DFT results

1. iridium (Fm-3m), compressive loading in the [100] direction, uniaxial stress state: DFT-r2SCAN (remark: not checked against measurements; in r2SCAN an instability sets in before the peak) ideal compressive strength (first peak of the true stress) 57.3 GPa, engineering compressive strain at the peak stress 14 %, ratio of the ideal strength to the Young's modulus 0.116
2. amorphous InGaZnO4 with a low mass density of 5.24 g cm⁻³, O atom (of a hydroxyl; neighbours Zn at 1.95 Å (which has 4 O), Zn at 2.07 Å (4 O), In at 2.35 Å (6 O); H at 0.969 Å; 0.97 Å from the defect) at interstitial H (charge +1; as a hydroxyl; nearest metals Zn at 2.4 Å, Zn at 2.5 Å, In at 2.7 Å, Ga at 3.5 Å and In at 3.6 Å), spectral broadening 1 eV, measured ZnO peak used as the energy calibration standard: r2SCAN with a full core hole (remark: such values missed their lab check; a learned potential made the glass) onset of the O K-edge absorption (where the cross-section reaches 0.25 Mb) 533.62 eV, centroid of the O K-edge absorption (over 528 to 548 eV) 539.07 eV, peak energy of the O K-edge absorption (the only peak) 535.9 eV
3. CHCHCCHCHCHC* → CCHCHCHC* + C2H2* on Rh(111): r2SCAN+rVV10//rev-vdW-DF2 (remark: not checked against measurements; the slab's lower magnetic state isn't used) reaction energy (each species adsorbed separately) -0.06 eV
4. reaction Ta(N(CH3)2)5(g) + 3 Al(C2H5)3(g) → Al3Ta(s) + 5 CH3NCH2(g) + 9/2 C2H4(g) + 9/2 C2H6(g) + 5/2 H2(g): rev-vdW-DF2 (remark: this method missed its lab check, putting depositions too far uphill) electronic reaction energy 6.35 eV, reaction free energy with each gas at 1 bar (200 °C) -2.88 eV, reaction free energy with each gas at 1 bar (300 °C) -4.57 eV, reaction free energy with each gas at 1 bar (400 °C) -6.24 eV
5. α-quartz SiO2 (P3221), Se on O's site, with the pure elements as reservoirs: r2SCAN with HSE06 band edges (remark: not converged with the cell's size; not checked against measurements) formation energy with Fermi level in mid gap 5.07 eV, most stable charge with Fermi level in mid gap 0.00 e
6. W_In defect near the interface between amorphous Al2O3 and the amorphous In3GaZn2O8 beneath it, a-In3GaZn2O8 side of interface 1, d = 6.5 Å: HISS (remark: one site in one model; the glass itself may hold the carrier; the same calculation in HSE06 missed its lab check) transition level above valence band of amorphous In3GaZn2O8 (+3/+2) 2.49 eV
7. oxidative attack of HO2⁻ on the Si–Si bond of the Si(SiH3)2(OH)–SiH3 cluster model of Si in water, 1 further explicit water, etchant at 1 mol/L, multistep oxidation: PBE0-D3(BJ)/SMD//B3LYP-D4 (remark: this method missed its lab check; with so few waters the separated reactants lie too high, so the etchant seems too reactive) Gibbs energy barrier at 25 °C (largest rise from the reactants or any minimum reached first) 33.8 kJ/mol, log10 of the Eyring rate per bond in s⁻¹ (25 °C, 1 mol/L of etchant) 6.9
8. substitutionally Bi-doped Σ5 (310)[001] symmetric tilt GB in fcc Cu, 0 K tensile test normal to the grain boundary with no lateral cell relaxation, one Bi atom for every 0.20 nm² of boundary, 40-site bicrystal model measuring 3.6 Å in its narrowest direction with a boundary every 12 Å: DFT-PBEsol (remark: not checked against measurements) change in the ideal tensile strength from the clean boundary's -27.8 %
9. gaseous Zr(OH)2, name: dihydroxozirconium: binary-encounter-Bethe (BEB) theory on Hartree-Fock orbitals with an ωB97M-V threshold (remark: not checked against measurements; its ionization threshold is unsure; Hartree-Fock's electronic state may differ from DFT's; a ground state's spin is unsure) peak total electron-impact ionization cross section 8.77 Å², electron energy at the peak of the ionization cross section 74 eV
10. product complex (PC) for the ligand exchange Al(CH3)3(g) + AlH3(g) → AlH(CH3)2(g) + AlH2(CH3)(g), 2S+1 = 1: ωB97X-D3(BJ) entropy at 298 K and 1 bar relative to the separated reactants -148.2 J/(mol K), Al-Al distance (additional bond between the two reactants) 2.59 Å, Al-Al Mayer bond order (additional bond between the two reactants) 0.32, Al-H distance (additional bond between the two reactants) 1.75 Å, Al-H Mayer bond order (additional bond between the two reactants) 0.45, total Hirshfeld charge on the first reactant's atoms -0.04 e
11. In–As bond cleavage in In(OH)2(H2O)-AsH2 (a cluster model of InAs) by HCl in aqueous solution, with 3 extra waters treated explicitly, 1 mol L⁻¹ preassembled etchant, metal first coordinates the incoming group: DLPNO-CCSD(T)/CBS//B3LYP-D4 plus ωB97M-V/SMD solvation (remark: this method missed its lab check; the metal has fewer neighbors than in many solids, so may react far more easily than its film; the metal may hold too few waters; ωB97M-V's barriers on metals are below measured ones) Gibbs energy barrier at 25 °C (largest rise from the reactants or any minimum reached first) 108.0 kJ/mol, log10 of the Eyring rate per bond in s⁻¹ (25 °C, 1 mol/L of preassociated etchant) -6.1
12. NF3 adsorbed on hydroxylated monoclinic HfO2(-111), with 2.3 terminal OH, 2.3 bridging OH and 2.3 H2O per nm², associative (non-dissociative) adsorption at 0.76 nm⁻²: RPBE-D3//r2SCAN+rVV10 (remark: not checked against measurements; at best metastable, as a reacted form is lower in r2SCAN+rVV10) adsorption energy (negative if bound) -0.14 eV
13. gaseous SiCl2(NHMe2), name: dichloro(dimethylamine)silicon: B2GP-PLYP-D3(BJ)//ωB97X-D3(BJ) (remark: not checked against measurements) vertical ionization energy 8.23 eV, adiabatic ionization energy 7.37 eV, adiabatic electron affinity (the anion is in loosely held pieces) 0.33 eV, anion vertical detachment energy (the anion is in loosely held pieces) 2.55 eV
14. lutetium monosilicide (Cmcm), V_{Si} center: DFT-r2SCAN (remark: not checked against measurements) migration volume (along c) -0.7 Å³, Vineyard attempt frequency (along c) 28 THz, magnitude of the saddle's imaginary frequency (along c) 4.4 THz
15. P42/nmc tetragonal HfO2, Cr on 6.25% of cation sites, compensating O vacancies on 1.56% of O sites, zero pressure, one Hf30Cr2O63 SQS: DFT (LDA) (remark: the same calculation in r2SCAN+rVV10 missed its lab check; the tetragonal cell is distorted, and is tetragonal only on average; functionals disagree widely) mean static permittivity (at fixed strain) 38.1, lowest principal static permittivity (at fixed strain) 18.4, middle principal static permittivity (at fixed strain) 40.4, highest principal static permittivity (at fixed strain) 55.6
16. aluminium arsenide, Ru_{Al} center, growth conditions chosen to minimise the dopant's formation energy, chemical potentials of -0.6 eV (Ru) and -0.88 eV (Al) referenced to the elements: r2SCAN with HSE06 band edges (remark: not checked against measurements) formation energy with Fermi level at valence band top (charge +1) 1.67 eV, formation energy with Fermi level at valence band top (charge 0) 2.68 eV, formation energy with Fermi level at valence band top (charge -1) 4.32 eV, formation energy with Fermi level at valence band top (charge -2) 6.48 eV, formation energy with Fermi level at valence band top (charge -3) 9.37 eV, formation energy with Fermi level in mid gap 2.68 eV
17. single N-for-O substitution in an amorphous oxide with cation composition In:Ga:Zn = 4:2:3, O site, first coordination shell in the undefected structure: 3 In at 2.07, 2.10, 2.17 Å: HSE06 (relaxed in HSE06) (remark: a learned potential made the glass; not checked against measurements, and a related check on crystals missed; the RPA puts such levels lower in energy; one site in one model) transition level below conduction band (+1/-1) 0.49 eV
18. formation of SiCl2* and OH* from SiCl2OH* on (10-11)-oriented hexagonal MoSi2 with a terminating Si layer: harmonic transition-state theory on RPBE//rev-vdW-DF2 log10 of the forward rate constant in s⁻¹ (200 °C) 11.5, log10 of the forward rate constant in s⁻¹ (300 °C) 11.7, log10 of the forward rate constant in s⁻¹ (400 °C) 11.9, log10 of the backward rate constant in s⁻¹ (300 °C, per site at unit coverages) 10.8
19. second intermediate in the aqueous cleavage of the Si-O bond of Si(OSiH3)(OH)2-OSiH3 (a cluster model of SiO2) by HF2⁻ with NH4⁺, 3 further explicit waters, etchant at 1 mol/L, its parts already together, associative path; at this point: adduct: B3LYP-D4/C-PCM Si-O distance (bond to the leaving group) 1.999 Å, Si-F distance (new bond) 1.679 Å, angle between the new bond and the bond to the leaving group 177 degrees
20. SiC (P63mc), interstitial H at the C core of the basal 30° Shockley partial, 4H polytype, Burgers vector 1/3⟨1-100⟩, line along ⟨11-20⟩, glide plane (0001), core structure: glide set, with its core atoms paired along the line, one defect per 12.3 Å of line: DFT-r2SCAN (remark: not checked against measurements) transition level above the bulk valence band (0/-1, at the core) 1.32 eV, transition level above the bulk valence band (+1/-1, in the bulk) 1.35 eV
21. magnesium monoxide, K_{Mg} center: DD-RSH-CAM distance from the K atom to its nearest neighbour, O (charge 0) 2.23 Å, displacement of the K atom from the lattice site (charge 0) 0.03 Å, distance from the K atom to its nearest neighbour, O (charge -1) 2.32 Å, displacement of the K atom from the lattice site (charge -1) 0.00 Å
22. PtLaSi2 (Cmcm), crystal structure from r2SCAN, cell edges c, a, b in order of increasing length: DFT-r2SCAN product ρλ of resistivity and mean free path (constant mean free path, along a) 14.8 ×10⁻¹⁶ Ω m², product ρλ of resistivity and mean free path (constant mean free path, along b) 28.8 ×10⁻¹⁶ Ω m², product ρλ of resistivity and mean free path (constant mean free path, along c) 14.0 ×10⁻¹⁶ Ω m², product ρλ of resistivity and mean free path (constant mean free path, from the conductivity's mean over directions) 17.3 ×10⁻¹⁶ Ω m²
23. gas-phase dissociative electron attachment e⁻ + SiH(OMe)2 → Si(OMe)2 + H⁻: CCSD(T)//ωB97X-D3(BJ) (remark: not checked against measurements) thermochemical threshold energy at 0 K 0.96 eV
24. amorphous In-Ga-Zn-O (In:Ga:Zn = 5:1:6), O atom (of a hydroxyl; neighbours In at 2.16 Å (which has 6 O), Zn at 2.16 Å (5 O), Zn at 2.18 Å (5 O); H at 0.966 Å; 0.97 Å from the defect) at interstitial H (charge +1; as a hydroxyl; nearest metals Zn at 2.6 Å, Zn at 2.6 Å, In at 2.6 Å, Zn at 2.8 Å and Zn at 2.8 Å), spectral broadening 1 eV, measured ZnO peak used as the energy calibration standard: LAK with a full core hole on r2SCAN geometries (remark: not checked against measurements; a learned potential made the glass; includes a lasting rearrangement of the glass) peak cross-section of the O K-edge absorption (1st of 2 peaks) 1.08 Mb, peak cross-section of the O K-edge absorption (2nd of 2 peaks) 0.86 Mb